Calculations on Ba₂MgCdTe₄ (Pmc2₁) (temperature: 300, bands: hse06, carriers: electrons, doping: 19) with phonons at Γ and the response to a field (r²SCAN) yield a zero-frequency dielectric constant ε(0) given to AMSET of 15.2 and an effective PO phonon energy ħω_PO of 14 meV.
Calculations on Ho2SeS2 (Immm) with phonons at Γ and the response to a field (PBEsol) yield a zero-frequency dielectric constant ε(0) given to AMSET of 15.0 and an effective PO phonon energy ħω_PO of 31 meV.
Calculations on NaInSe₂ (R3̄m) (temperature: 600, carriers: electrons, doping: 19) with phonons at Γ and the response to a field (r²SCAN+rVV10) yield a zero-frequency dielectric constant ε(0) given to AMSET of 15.3 and an effective PO phonon energy ħω_PO of 27 meV.
Calculations on CuBe2BS4 (I-4) (temperature: 600, bands: hse06, carriers: holes, doping: 19) with phonons at Γ and the response to a field (r²SCAN) yield a zero-frequency dielectric constant ε(0) given to AMSET of 8.2 and an effective PO phonon energy ħω_PO of 76 meV.
Calculations on KSbTe₂ (R3̄m) (temperature: 600, carriers: holes, doping: 19) with phonons at Γ and the response to a field (r²SCAN+rVV10) yield a zero-frequency dielectric constant ε(0) given to AMSET of 49.2 and an effective PO phonon energy ħω_PO of 19 meV.
Calculations on LuHI₂ (R3m) (temperature: 300, carriers: holes, doping: 19) with phonons at Γ and the response to a field (r²SCAN+D4) yield a zero-frequency dielectric constant ε(0) given to AMSET of 8.0 and an effective PO phonon energy ħω_PO of 27 meV.
With phonons at Γ and the response to a field (r²SCAN), we obtain for ZnBe₄S₅ (I4̄) (temperature: 900, bands: hse06, carriers: holes, doping: 19) a zero-frequency dielectric constant ε(0) given to AMSET of 7.5 and an effective PO phonon energy ħω_PO of 65 meV.
With phonons at Γ and the response to a field (r²SCAN), we obtain for BaAlSiH (P3m1) a zero-frequency dielectric constant ε(0) given to AMSET of 17.6 and an effective PO phonon energy ħω_PO of 36 meV.
Calculations on AlGeSbTe (P3m1) (temperature: 300, bands: hse06, carriers: holes, doping: 19) with phonons at Γ and the response to a field (r²SCAN) yield a zero-frequency dielectric constant ε(0) given to AMSET of 9.9 and an effective PO phonon energy ħω_PO of 33 meV.
Calculations on SrAgP (P6₃/mmc) with phonons at Γ and the response to a field (r²SCAN) yield a zero-frequency dielectric constant ε(0) given to AMSET of 21.4 and an effective PO phonon energy ħω_PO of 27 meV.
With phonons at Γ and the response to a field (r²SCAN), we obtain for SrAgSb (P6₃/mmc) (temperature: 600, bands: hse06, carriers: electrons, doping: 19) a zero-frequency dielectric constant ε(0) given to AMSET of 22.7 and an effective PO phonon energy ħω_PO of 14 meV.
With phonons at Γ and the response to a field (r²SCAN+D4), we obtain for ThH₂I₂ (P3̄m1) (temperature: 300, carriers: holes, doping: 19) a zero-frequency dielectric constant ε(0) given to AMSET of 10.7 and an effective PO phonon energy ħω_PO of 27 meV.
Calculations on InTiSbO₆ (P4₂nm) (temperature: 300, bands: hse06, carriers: holes, doping: 19) with phonons at Γ and the response to a field (r²SCAN) yield a zero-frequency dielectric constant ε(0) given to AMSET of 22.8 and an effective PO phonon energy ħω_PO of 76 meV.
With phonons at Γ and the response to a field (r²SCAN+rVV10), we obtain for ordered GeSb₀.₅P₁.₅ (Pnma) (temperature: 300, bands: hse06, carriers: holes, doping: 19) a zero-frequency dielectric constant ε(0) given to AMSET of 11.4 and an effective PO phonon energy ħω_PO of 37 meV.
With phonons at Γ and the response to a field (r²SCAN), we obtain for Na₂ZrS₃ (C2/m) (temperature: 300, bands: hse06, carriers: holes, doping: 19) a zero-frequency dielectric constant ε(0) given to AMSET of 17.3 and an effective PO phonon energy ħω_PO of 39 meV.